Calculated properties

Calculations on TiNb2C2 (space group C2/c) with BLYP yield a density of states within about 0.4 eV of the Fermi energy of 0.541 states/eV per atom. Calculations on Au-site Pd (Pd(Au)) (site 2 of 4) in Au9AgIn2 (space group P4/mmm) (1 in 18) with r²SCAN yield an a of 4.143 angstrom, a c of 12.52 angstrom, a ⟨d⟩ from the doped site to its 12 NNs of 2.926 angstrom and a volume change per atom of -0.870 %.